DFT results

Calculations on a freestanding sheet of PtZrSn$_{2}$S$_{8}$ with PET-MAD-S 1.6 (machine-learned potential) yield a ΔE$_{mix}$ vs. isostructural 2D SnPtS$_{4}$ and 2D SnZrS$_{4}$ of 28.07 meV/atom.